First-principles data

PET-MAD-S 1.6 (machine-learned potential) predicts that CsRb3F4 in Pm-3m has a formation energy of -2.88 eV/atom.
RPBE gives β-Ga<sub>2</sub>O<sub>3</sub> (remark: doubtful: it includes the strain energy of another functional's geometry) a formation energy of -1.58 eV/atom. As measured, it has a formation enthalpy of -1089.1 kJ/mol, or -2.2576 eV/atom (β, monoclinic).